Relaxed structures from a DFT study of N at the coincidence interface of Cu(111) with Mo(110)

They can include metastable forms and reference structures, such as a clean host or a free molecule. Learned potentials proposed many of the starting structures, and made any amorphous part.

A periodic cell (Cu120Mo64N), relaxed in r2SCAN with the first 36 atoms held:
185
Lattice="0 8.7579 0 -12.641 0 0 0 0.8356 21.565" pbc="T T T"
Mo -6.315 2.21 18.606
Mo -3.156 2.21 18.606
Mo -12.635 2.297 18.583
Mo -9.477 2.297 18.583
Mo -7.895 4.444 18.608
Mo -4.735 4.381 18.596
Mo -1.576 4.444 18.608
Mo -11.056 4.502 18.569
Mo -6.315 6.589 18.606
Mo -3.156 6.589 18.606
Mo -12.635 6.676 18.583
Mo -9.477 6.676 18.583
Mo -7.895 8.823 18.608
Mo -4.735 8.76 18.596
Mo -1.576 8.823 18.608
Mo -11.056 8.881 18.569
Cu -12.337 0.943 20.82
Cu -9.775 0.943 20.82
Cu -4.735 1.408 20.832
Cu -11.056 3.079 20.787
Cu -12.337 5.322 20.82
Cu -9.775 5.322 20.82
Cu -4.735 5.787 20.832
Cu -11.056 7.458 20.787
Cu -7.267 1.236 20.907
Cu -2.204 1.236 20.907
Cu -8.517 3.266 20.888
Cu -0.954 3.266 20.888
Cu -6.01 3.55 20.863
Cu -3.46 3.55 20.863
Cu -7.267 5.615 20.907
Cu -2.204 5.615 20.907
Cu -8.517 7.645 20.888
Cu -0.954 7.645 20.888
Cu -6.01 7.929 20.863
Cu -3.46 7.929 20.863
Cu -12.326 1.743 1.341
Cu -9.785 1.741 1.342
Cu -11.056 3.917 1.324
Cu -12.325 6.122 1.34
Cu -9.786 6.121 1.34
Cu -11.056 8.297 1.325
Cu -7.238 1.842 1.396
Cu -2.233 1.845 1.398
Cu -4.736 1.895 1.387
Cu -8.51 3.976 1.371
Cu -0.96 3.978 1.374
Cu -5.981 4.072 1.394
Cu -3.489 4.072 1.396
Cu -7.238 6.223 1.396
Cu -2.231 6.223 1.397
Cu -4.734 6.275 1.384
Cu -8.51 8.355 1.372
Cu -0.961 8.358 1.371
Cu -5.982 8.45 1.396
Cu -3.49 8.451 1.396
Cu -11.056 1.055 3.395
Cu -8.523 1.077 3.421
Cu -0.947 1.084 3.424
Cu -12.319 3.252 3.403
Cu -9.792 3.25 3.396
Cu -7.254 3.292 3.442
Cu -11.057 5.435 3.391
Cu -8.523 5.461 3.416
Cu -0.946 5.462 3.423
Cu -12.321 7.633 3.399
Cu -9.792 7.631 3.398
Cu -7.254 7.673 3.449
Cu -2.213 7.676 3.448
Cu -5.993 1.117 3.466
Cu -3.479 1.119 3.467
Cu -4.733 3.312 3.465
Cu -2.214 3.295 3.453
Cu -5.988 5.5 3.458
Cu -3.475 5.5 3.462
Cu -4.734 7.692 3.469
Cu -12.313 0.342 5.467
Cu -9.797 0.332 5.466
Cu -7.266 0.369 5.513
Cu -4.735 0.399 5.538
Cu -2.198 0.379 5.505
Cu -11.052 2.521 5.465
Cu -8.531 2.534 5.468
Cu -0.929 2.545 5.484
Cu -5.995 2.58 5.519
Cu -3.465 2.583 5.529
Cu -12.309 4.718 5.467
Cu -9.797 4.714 5.454
Cu -7.263 4.751 5.49
Cu -4.725 4.779 5.522
Cu -2.193 4.757 5.504
Cu -11.058 6.903 5.46
Cu -8.534 6.917 5.476
Cu -0.931 6.925 5.478
Cu -5.997 6.958 5.525
Cu -3.461 6.965 5.521
Cu -12.301 1.766 7.547
Cu -9.801 1.753 7.531
Cu -11.059 3.944 7.543
Cu -8.556 3.978 7.504
Cu -0.916 3.993 7.544
Cu -12.312 6.147 7.541
Cu -9.82 6.148 7.519
Cu -11.062 8.323 7.546
Cu -8.551 8.364 7.541
Cu -0.922 8.372 7.537
Cu -7.269 1.847 7.551
Cu -4.731 1.914 7.6
Cu -2.183 1.855 7.561
Cu -5.983 4.097 7.556
Cu -3.449 4.089 7.578
Cu -7.277 6.227 7.55
Cu -2.184 6.237 7.559
Cu -4.715 6.296 7.58
Cu -6.006 8.456 7.593
Cu -3.464 8.47 7.583
Cu -7.221 3.374 9.518
Cu -8.582 5.445 9.513
Cu -0.953 1.038 9.607
Cu -8.509 1.072 9.603
Cu -9.848 3.099 9.603
Cu -2.203 3.379 9.618
Cu -0.972 5.425 9.614
Cu -5.951 5.742 9.635
Cu -12.359 7.506 9.644
Cu -9.798 7.515 9.634
Cu -7.282 7.766 9.629
Cu -2.216 7.765 9.612
Cu -11.059 0.878 9.68
Cu -5.994 1.319 9.674
Cu -3.446 1.313 9.663
Cu -12.357 3.117 9.658
Cu -4.702 3.554 9.684
Cu -11.102 5.279 9.662
Cu -3.454 5.701 9.672
Cu -4.733 7.957 9.711
N -7.876 4.429 11.074
Mo -4.693 2.166 11.931
Mo -1.562 2.231 11.904
Mo -11.071 2.281 11.918
Mo -7.881 2.287 11.912
Mo -3.109 4.395 11.932
Mo -0.006 4.47 11.917
Mo -7.878 6.558 11.918
Mo -4.689 6.576 11.942
Mo -1.553 6.637 11.904
Mo -11.062 6.695 11.908
Mo -12.624 8.849 11.913
Mo -9.441 8.848 11.893
Mo -6.318 8.762 11.916
Mo -3.134 8.773 11.928
Mo -6.082 4.39 11.964
Mo -9.672 4.46 11.95
Mo -6.306 2.226 14.131
Mo -3.141 2.216 14.149
Mo -12.633 2.262 14.137
Mo -9.467 2.273 14.123
Mo -1.568 4.435 14.144
Mo -9.467 6.64 14.12
Mo -6.306 6.59 14.136
Mo -12.632 6.652 14.135
Mo -11.039 8.845 14.125
Mo -7.887 8.81 14.115
Mo -4.733 8.779 14.143
Mo -1.566 8.814 14.146
Mo -7.888 4.432 14.19
Mo -4.694 4.403 14.189
Mo -11.082 4.465 14.171
Mo -3.14 6.607 14.152
Mo -7.889 2.241 16.377
Mo -4.73 2.208 16.394
Mo -11.049 2.277 16.375
Mo -1.569 2.251 16.389
Mo -6.309 4.413 16.392
Mo -3.146 4.415 16.395
Mo -12.629 4.464 16.379
Mo -9.466 4.463 16.377
Mo -7.887 6.636 16.379
Mo -4.727 6.601 16.395
Mo -1.567 6.63 16.388
Mo -11.046 6.669 16.374
Mo -12.628 8.843 16.372
Mo -9.464 8.841 16.364
Mo -6.311 8.793 16.376
Mo -3.149 8.796 16.388

A periodic cell (Cu120Mo64N), relaxed in r2SCAN with the first 36 atoms held:
185
Lattice="0 8.7579 0 -12.641 0 0 0 0.8356 21.565" pbc="T T T"
Mo -6.315 2.21 18.606
Mo -3.156 2.21 18.606
Mo -12.635 2.297 18.583
Mo -9.477 2.297 18.583
Mo -7.895 4.444 18.608
Mo -4.735 4.381 18.596
Mo -1.576 4.444 18.608
Mo -11.056 4.502 18.569
Mo -6.315 6.589 18.606
Mo -3.156 6.589 18.606
Mo -12.635 6.676 18.583
Mo -9.477 6.676 18.583
Mo -7.895 8.823 18.608
Mo -4.735 8.76 18.596
Mo -1.576 8.823 18.608
Mo -11.056 8.881 18.569
Cu -12.337 0.943 20.82
Cu -9.775 0.943 20.82
Cu -4.735 1.408 20.832
Cu -11.056 3.079 20.787
Cu -12.337 5.322 20.82
Cu -9.775 5.322 20.82
Cu -4.735 5.787 20.832
Cu -11.056 7.458 20.787
Cu -7.267 1.236 20.907
Cu -2.204 1.236 20.907
Cu -8.517 3.266 20.888
Cu -0.954 3.266 20.888
Cu -6.01 3.55 20.863
Cu -3.46 3.55 20.863
Cu -7.267 5.615 20.907
Cu -2.204 5.615 20.907
Cu -8.517 7.645 20.888
Cu -0.954 7.645 20.888
Cu -6.01 7.929 20.863
Cu -3.46 7.929 20.863
Cu -12.325 1.741 1.338
Cu -9.784 1.742 1.339
Cu -11.055 3.916 1.319
Cu -12.326 6.122 1.337
Cu -9.784 6.122 1.338
Cu -11.055 8.294 1.319
Cu -7.237 1.847 1.398
Cu -2.232 1.846 1.398
Cu -4.735 1.9 1.389
Cu -8.507 3.979 1.37
Cu -0.961 3.979 1.369
Cu -5.98 4.076 1.399
Cu -3.489 4.075 1.399
Cu -7.235 6.227 1.397
Cu -2.233 6.227 1.396
Cu -4.734 6.278 1.385
Cu -8.507 8.358 1.37
Cu -0.961 8.358 1.369
Cu -5.98 8.455 1.397
Cu -3.489 8.455 1.397
Cu -11.054 1.052 3.386
Cu -8.52 1.085 3.419
Cu -0.946 1.083 3.42
Cu -12.32 3.252 3.391
Cu -9.788 3.253 3.39
Cu -7.252 3.3 3.449
Cu -11.054 5.435 3.381
Cu -8.517 5.466 3.415
Cu -0.949 5.465 3.416
Cu -12.32 7.633 3.392
Cu -9.787 7.633 3.392
Cu -7.251 7.682 3.449
Cu -2.215 7.681 3.45
Cu -5.99 1.128 3.468
Cu -3.476 1.128 3.469
Cu -4.733 3.321 3.475
Cu -2.215 3.299 3.45
Cu -5.988 5.507 3.467
Cu -3.477 5.507 3.468
Cu -4.733 7.701 3.467
Cu -11.05 2.518 5.441
Cu -12.311 4.72 5.443
Cu -9.788 4.721 5.445
Cu -11.049 6.904 5.443
Cu -12.308 0.337 5.459
Cu -9.791 0.337 5.459
Cu -7.261 0.388 5.508
Cu -4.729 0.415 5.537
Cu -2.196 0.388 5.507
Cu -8.529 2.545 5.473
Cu -0.929 2.546 5.472
Cu -5.995 2.596 5.537
Cu -3.463 2.597 5.537
Cu -7.258 4.763 5.504
Cu -4.728 4.794 5.54
Cu -2.2 4.764 5.504
Cu -8.524 6.927 5.471
Cu -0.933 6.928 5.47
Cu -5.991 6.977 5.529
Cu -3.466 6.978 5.527
Cu -12.298 1.758 7.522
Cu -9.798 1.758 7.521
Cu -11.049 3.944 7.488
Cu -8.532 4.003 7.518
Cu -0.923 4.004 7.519
Cu -12.307 6.159 7.505
Cu -9.788 6.159 7.506
Cu -11.047 8.322 7.533
Cu -8.534 8.38 7.53
Cu -0.921 8.38 7.532
Cu -7.27 1.87 7.563
Cu -4.728 1.934 7.611
Cu -2.185 1.869 7.564
Cu -5.992 4.108 7.595
Cu -3.463 4.107 7.596
Cu -7.262 6.251 7.551
Cu -4.728 6.315 7.607
Cu -2.194 6.251 7.552
Cu -5.996 8.488 7.59
Cu -3.461 8.488 7.591
Cu -11.05 5.391 9.543
Cu -8.495 1.058 9.61
Cu -0.96 1.054 9.61
Cu -12.386 3.114 9.558
Cu -9.71 3.118 9.556
Cu -7.246 3.407 9.621
Cu -2.206 3.404 9.621
Cu -8.48 5.46 9.58
Cu -0.976 5.459 9.582
Cu -12.345 7.524 9.627
Cu -9.751 7.525 9.625
Cu -7.246 7.789 9.615
Cu -2.209 7.786 9.616
Cu -11.047 0.875 9.661
Cu -5.993 1.347 9.683
Cu -3.458 1.347 9.681
Cu -4.726 3.592 9.727
Cu -5.993 5.729 9.685
Cu -3.46 5.726 9.683
Cu -4.726 7.965 9.71
N -11.045 3.847 10.806
Mo -7.869 2.245 11.921
Mo -4.723 2.18 11.945
Mo -1.577 2.246 11.921
Mo -6.314 4.405 11.935
Mo -3.134 4.408 11.934
Mo -12.639 4.474 11.927
Mo -9.446 4.477 11.929
Mo -7.881 6.608 11.896
Mo -4.722 6.577 11.943
Mo -1.563 6.614 11.9
Mo -11.041 6.767 11.913
Mo -12.634 8.844 11.9
Mo -9.454 8.842 11.902
Mo -6.296 8.773 11.924
Mo -3.153 8.775 11.925
Mo -11.041 2.192 11.992
Mo -6.306 2.222 14.144
Mo -3.15 2.223 14.145
Mo -12.639 2.265 14.144
Mo -9.458 2.264 14.146
Mo -4.729 4.402 14.146
Mo -12.633 6.643 14.127
Mo -9.464 6.644 14.128
Mo -6.305 6.605 14.145
Mo -3.15 6.606 14.144
Mo -7.887 8.81 14.137
Mo -1.569 8.811 14.137
Mo -7.876 4.438 14.155
Mo -1.579 4.439 14.153
Mo -11.048 4.467 14.151
Mo -11.049 8.828 14.162
Mo -4.728 8.78 14.152
Mo -7.885 2.244 16.39
Mo -4.729 2.215 16.386
Mo -1.575 2.245 16.389
Mo -11.05 2.283 16.37
Mo -6.312 4.414 16.385
Mo -3.148 4.414 16.386
Mo -12.636 4.464 16.378
Mo -9.464 4.463 16.378
Mo -7.889 6.631 16.385
Mo -4.729 6.591 16.389
Mo -1.57 6.632 16.385
Mo -11.051 6.656 16.371
Mo -12.633 8.838 16.374
Mo -9.469 8.837 16.374
Mo -6.311 8.793 16.384
Mo -3.149 8.795 16.385

A periodic cell (Cu119Mo64N), relaxed in r2SCAN with the first 36 atoms held:
184
Lattice="0 8.7579 0 -12.641 0 0 0 0.8356 21.565" pbc="T T T"
Mo -6.315 2.21 18.606
Mo -3.156 2.21 18.606
Mo -12.635 2.297 18.583
Mo -9.477 2.297 18.583
Mo -7.895 4.444 18.608
Mo -4.735 4.381 18.596
Mo -1.576 4.444 18.608
Mo -11.056 4.502 18.569
Mo -6.315 6.589 18.606
Mo -3.156 6.589 18.606
Mo -12.635 6.676 18.583
Mo -9.477 6.676 18.583
Mo -7.895 8.823 18.608
Mo -4.735 8.76 18.596
Mo -1.576 8.823 18.608
Mo -11.056 8.881 18.569
Cu -12.337 0.943 20.82
Cu -9.775 0.943 20.82
Cu -4.735 1.408 20.832
Cu -11.056 3.079 20.787
Cu -12.337 5.322 20.82
Cu -9.775 5.322 20.82
Cu -4.735 5.787 20.832
Cu -11.056 7.458 20.787
Cu -7.267 1.236 20.907
Cu -2.204 1.236 20.907
Cu -8.517 3.266 20.888
Cu -0.954 3.266 20.888
Cu -6.01 3.55 20.863
Cu -3.46 3.55 20.863
Cu -7.267 5.615 20.907
Cu -2.204 5.615 20.907
Cu -8.517 7.645 20.888
Cu -0.954 7.645 20.888
Cu -6.01 7.929 20.863
Cu -3.46 7.929 20.863
Cu -12.324 1.732 1.343
Cu -9.784 1.731 1.345
Cu -11.053 3.906 1.329
Cu -12.324 6.11 1.345
Cu -9.782 6.11 1.349
Cu -11.053 8.284 1.328
Cu -7.238 1.833 1.401
Cu -2.23 1.834 1.401
Cu -4.735 1.885 1.389
Cu -8.508 3.968 1.375
Cu -0.958 3.966 1.377
Cu -5.981 4.061 1.401
Cu -3.487 4.061 1.403
Cu -7.236 6.212 1.403
Cu -2.23 6.209 1.402
Cu -4.733 6.261 1.39
Cu -8.509 8.345 1.379
Cu -0.958 8.345 1.375
Cu -5.981 8.439 1.399
Cu -3.487 8.439 1.398
Cu -11.052 1.037 3.398
Cu -8.523 1.062 3.431
Cu -0.942 1.061 3.426
Cu -12.315 3.233 3.408
Cu -9.786 3.235 3.407
Cu -11.051 5.416 3.403
Cu -8.518 5.44 3.435
Cu -0.941 5.439 3.435
Cu -12.315 7.61 3.408
Cu -9.791 7.612 3.411
Cu -5.993 1.098 3.468
Cu -3.475 1.1 3.468
Cu -7.254 3.275 3.454
Cu -4.731 3.292 3.475
Cu -2.209 3.275 3.458
Cu -5.988 5.477 3.473
Cu -3.472 5.479 3.48
Cu -2.211 7.649 3.452
Cu -7.254 7.651 3.459
Cu -4.732 7.67 3.471
Cu -12.301 0.31 5.471
Cu -9.797 0.308 5.482
Cu -7.266 0.344 5.514
Cu -2.19 0.341 5.497
Cu -4.73 0.372 5.532
Cu -11.042 2.497 5.473
Cu -8.529 2.514 5.49
Cu -0.916 2.514 5.482
Cu -5.996 2.554 5.527
Cu -3.455 2.557 5.531
Cu -12.3 4.688 5.481
Cu -9.792 4.688 5.481
Cu -7.257 4.724 5.522
Cu -4.719 4.747 5.544
Cu -2.184 4.723 5.525
Cu -11.054 6.87 5.486
Cu -8.535 6.891 5.494
Cu -5.991 6.93 5.536
Cu -3.458 6.938 5.541
Cu -0.925 6.89 5.491
Cu -12.282 1.731 7.548
Cu -2.149 1.817 7.535
Cu -8.553 8.335 7.549
Cu -0.905 8.324 7.529
Cu -9.796 1.727 7.557
Cu -7.272 1.826 7.561
Cu -4.716 1.894 7.585
Cu -11.046 3.9 7.576
Cu -0.907 3.93 7.564
Cu -8.545 3.957 7.551
Cu -5.984 4.058 7.593
Cu -3.409 4.05 7.614
Cu -12.317 6.084 7.579
Cu -9.815 6.102 7.561
Cu -7.279 6.203 7.566
Cu -2.178 6.19 7.58
Cu -4.729 6.258 7.6
Cu -11.059 8.271 7.577
Cu -6 8.44 7.584
Cu -3.457 8.448 7.589
Cu -8.497 1.021 9.612
Cu -0.879 0.966 9.57
Cu -3.374 1.305 9.596
Cu -7.241 3.384 9.623
Cu -1.068 5.248 9.637
Cu -8.52 5.402 9.607
Cu -7.254 7.746 9.612
Cu -2.192 7.761 9.601
Cu -11.036 0.839 9.691
Cu -6 1.323 9.659
Cu -12.358 3.073 9.668
Cu -9.751 3.087 9.672
Cu -4.711 3.598 9.663
Cu -11.076 5.208 9.701
Cu -6.008 5.692 9.687
Cu -3.497 5.777 9.67
Cu -12.358 7.385 9.686
Cu -9.775 7.463 9.662
Cu -4.736 7.977 9.704
N -3.206 2.872 10.751
Mo -1.59 2.258 11.837
Mo -7.876 2.224 11.909
Mo -4.729 2.186 11.939
Mo -11.066 2.286 11.913
Mo -12.609 4.465 11.925
Mo -9.47 4.472 11.914
Mo -7.903 6.616 11.896
Mo -4.751 6.573 11.933
Mo -1.554 6.619 11.879
Mo -11.029 6.67 11.925
Mo -3.155 8.683 11.929
Mo -9.472 8.842 11.909
Mo -6.318 8.777 11.921
Mo -12.629 8.857 11.897
Mo -6.331 4.388 11.95
Mo -3.136 4.497 11.951
Mo -3.146 2.229 14.139
Mo -12.629 2.268 14.13
Mo -9.472 2.269 14.128
Mo -7.892 4.435 14.136
Mo -4.735 4.403 14.149
Mo -1.561 4.436 14.131
Mo -11.049 4.467 14.132
Mo -9.47 6.648 14.136
Mo -6.312 6.606 14.147
Mo -12.633 6.653 14.129
Mo -11.052 8.847 14.125
Mo -7.894 8.81 14.135
Mo -4.735 8.789 14.141
Mo -1.567 8.825 14.112
Mo -6.322 2.22 14.162
Mo -3.148 6.614 14.163
Mo -4.732 2.218 16.389
Mo -11.054 2.285 16.363
Mo -7.89 2.252 16.379
Mo -1.566 2.252 16.379
Mo -6.312 4.42 16.391
Mo -3.148 4.417 16.384
Mo -12.632 4.469 16.375
Mo -9.471 4.464 16.371
Mo -7.891 6.631 16.379
Mo -4.731 6.599 16.385
Mo -1.573 6.635 16.374
Mo -11.054 6.666 16.365
Mo -12.634 8.843 16.37
Mo -9.472 8.846 16.373
Mo -6.312 8.793 16.388
Mo -3.149 8.804 16.383

A slab (Cu120Mo64N), relaxed in r2SCAN with the first 36 atoms held:
185
Lattice="0 8.7579 0 -12.641 0 0 0 0 32.21" pbc="T T F"
Mo -4.735 0.002 13.129
Mo -11.056 0.123 13.102
Mo -7.895 0.065 13.141
Mo -1.576 0.065 13.141
Mo -6.315 2.21 13.139
Mo -3.156 2.21 13.139
Mo -12.635 2.297 13.116
Mo -9.477 2.297 13.116
Mo -7.895 4.444 13.141
Mo -4.735 4.381 13.129
Mo -1.576 4.444 13.141
Mo -11.056 4.502 13.102
Mo -6.315 6.589 13.139
Mo -3.156 6.589 13.139
Mo -12.635 6.676 13.116
Mo -9.477 6.676 13.116
Cu -11.056 3.079 15.319
Cu -11.056 7.458 15.319
Cu -12.337 0.943 15.353
Cu -9.775 0.943 15.353
Cu -7.267 1.236 15.44
Cu -2.204 1.236 15.44
Cu -4.735 1.408 15.365
Cu -8.517 3.266 15.421
Cu -0.954 3.266 15.421
Cu -6.01 3.55 15.396
Cu -3.46 3.55 15.396
Cu -12.337 5.322 15.353
Cu -9.775 5.322 15.353
Cu -7.267 5.615 15.44
Cu -2.204 5.615 15.44
Cu -4.735 5.787 15.365
Cu -8.517 7.645 15.421
Cu -0.954 7.645 15.421
Cu -6.01 7.929 15.396
Cu -3.46 7.929 15.396
N -4.735 4.431 5.395
Mo -4.738 2.258 6.433
Mo -6.367 4.437 6.449
Mo -3.104 4.437 6.449
Mo -4.733 6.612 6.435
Mo -12.631 0.068 6.496
Mo -9.48 0.074 6.496
Mo -6.301 0.056 6.486
Mo -3.17 0.061 6.486
Mo -11.057 2.25 6.5
Mo -7.907 2.252 6.506
Mo -1.566 2.252 6.504
Mo -9.474 4.449 6.505
Mo -12.638 4.452 6.505
Mo -7.905 6.635 6.504
Mo -1.565 6.636 6.505
Mo -11.055 6.659 6.5
Mo -4.735 0.054 8.634
Mo -6.315 2.257 8.637
Mo -3.155 2.257 8.638
Mo -11.056 4.455 8.65
Mo -6.316 6.616 8.638
Mo -3.155 6.616 8.638
Mo -11.056 0.076 8.659
Mo -7.887 0.065 8.655
Mo -1.584 0.066 8.655
Mo -12.637 2.258 8.652
Mo -9.474 2.258 8.654
Mo -7.923 4.445 8.697
Mo -4.735 4.433 8.676
Mo -1.548 4.445 8.697
Mo -12.637 6.645 8.654
Mo -9.475 6.645 8.652
Mo -6.311 0.047 10.901
Mo -3.159 0.046 10.901
Mo -9.472 0.083 10.898
Mo 0.001 0.084 10.898
Mo -7.891 2.247 10.917
Mo -4.736 2.226 10.901
Mo -1.58 2.247 10.918
Mo -11.056 2.283 10.901
Mo -6.317 4.425 10.916
Mo -3.154 4.426 10.916
Mo -9.468 4.463 10.899
Mo -0.003 4.462 10.899
Mo -7.891 6.642 10.918
Mo -4.735 6.607 10.902
Mo -1.579 6.642 10.918
Mo -11.056 6.659 10.901
Cu -11.056 0.358 17.431
Cu -12.325 2.563 17.447
Cu -9.786 2.564 17.447
Cu -11.056 4.738 17.431
Cu -12.325 6.942 17.447
Cu -9.786 6.943 17.447
Cu -8.51 0.42 17.477
Cu -0.959 0.419 17.477
Cu -5.981 0.512 17.495
Cu -3.487 0.511 17.495
Cu -7.238 2.665 17.499
Cu -4.734 2.714 17.483
Cu -2.23 2.663 17.499
Cu -8.51 4.8 17.477
Cu -0.959 4.798 17.477
Cu -5.981 4.891 17.495
Cu -3.487 4.89 17.495
Cu -7.238 7.044 17.499
Cu -2.23 7.042 17.499
Cu -4.734 7.093 17.483
Cu -11.054 1.869 19.505
Cu -8.52 1.895 19.532
Cu -0.948 1.893 19.531
Cu -12.321 4.065 19.511
Cu -9.788 4.066 19.512
Cu -11.054 6.248 19.505
Cu -8.52 6.274 19.532
Cu -0.948 6.272 19.531
Cu -12.321 8.444 19.511
Cu -9.788 8.445 19.512
Cu -5.991 1.924 19.563
Cu -3.478 1.923 19.562
Cu -7.253 4.103 19.554
Cu -4.734 4.115 19.564
Cu -2.215 4.102 19.553
Cu -5.99 6.303 19.563
Cu -3.478 6.302 19.562
Cu -7.253 8.482 19.554
Cu -4.734 8.494 19.564
Cu -2.215 8.48 19.553
Cu -12.319 1.157 21.581
Cu -9.791 1.158 21.583
Cu -7.262 1.176 21.614
Cu -4.735 1.181 21.627
Cu -2.207 1.174 21.611
Cu -11.055 3.344 21.576
Cu -8.527 3.357 21.597
Cu -5.998 3.37 21.624
Cu -3.472 3.369 21.622
Cu -0.943 3.355 21.594
Cu -12.319 5.536 21.581
Cu -9.791 5.537 21.583
Cu -7.262 5.555 21.614
Cu -4.735 5.56 21.627
Cu -2.207 5.553 21.61
Cu -11.055 7.723 21.576
Cu -8.527 7.736 21.598
Cu -5.998 7.749 21.624
Cu -3.472 7.748 21.623
Cu -0.942 7.734 21.594
Cu -11.053 0.421 23.638
Cu -12.316 2.612 23.641
Cu -9.79 2.613 23.643
Cu -11.053 4.8 23.638
Cu -12.317 6.991 23.641
Cu -9.79 6.992 23.643
Cu -8.526 0.428 23.655
Cu -5.998 0.436 23.678
Cu -3.468 0.435 23.677
Cu -0.94 0.427 23.653
Cu -7.262 2.623 23.669
Cu -4.733 2.626 23.681
Cu -2.204 2.622 23.666
Cu -8.526 4.807 23.655
Cu -5.998 4.815 23.678
Cu -3.468 4.814 23.677
Cu -0.94 4.806 23.652
Cu -7.262 7.002 23.669
Cu -4.733 7.005 23.681
Cu -2.204 7.001 23.666
Cu -11.051 1.88 25.683
Cu -8.527 1.885 25.698
Cu -5.997 1.891 25.718
Cu -3.463 1.891 25.715
Cu -0.933 1.885 25.695
Cu -12.312 4.071 25.685
Cu -9.789 4.071 25.688
Cu -7.263 4.078 25.71
Cu -4.73 4.082 25.719
Cu -2.197 4.078 25.706
Cu -11.051 6.26 25.683
Cu -8.527 6.264 25.698
Cu -5.997 6.27 25.718
Cu -3.463 6.27 25.715
Cu -0.934 6.263 25.695
Cu -12.312 8.45 25.686
Cu -9.789 8.45 25.688
Cu -7.263 8.457 25.71
Cu -4.73 8.461 25.719
Cu -2.197 8.457 25.706
